crystal & case & functional & Co-N bond distance [angstrom] & Co-C bond distance [angstrom] \\
\hline
gaseous tricarbonyl(nitrosyl)cobalt (Co(CO)3(NO)) & Co atom (bonded to N and 3 C), isolated molecular species & r2SCAN+rVV10 & 1.64 & 1.78 \\